| formula | system | functional | remark | shortest bond length O-Hf [Å] | longest bond length O-Hf [Å] | bond length O-Hf (to the adsorbate) [Å] |
|---|---|---|---|---|---|---|
| hydroxylated monoclinic HfO₂ (-111) facet with 2.3 terminal OH and 2.3 μ-OH groups per nm² | surface O atom (bonded to 3 Hf, and to Hf of the adsorbate; 1.3 Å below the adsorbate-free surface's top heavy atom) beside reacted HfCl4 (split into Cl3Hf (on Hf and O) and Cl (on Hf)), adsorbed at a surface density of 0.76 × 10¹⁴ per cm² | r2SCAN+rVV10 | other products may be lower | 2.25 | 2.30 | 2.13 |